Q: What does HSE06 give for Ag2CdSiS2Se2 (space group No. 42)?
A: The mean atomic volume is 24.2 Å³/atom.

Task: estimate the r2SCAN+SOC result for In_Zn in AgZnGa (space group No. 107) (on 1 of 9 sublattice sites) (remark: doubtful).
Answer: energy of substitution 0.38 eV